DFT results

## cubic CsKAgSbCl$_{6}$ (F-43m, #216)
revPBE+D3(BJ) results
remark: doubtful: the cell and its end members may not have kept one structure
Cs$_{2}$AgSbCl$_{6}$–K$_{2}$AgSbCl$_{6}$ mixing energy (Fm-3m endmembers as reference): 0.885 meV atom⁻¹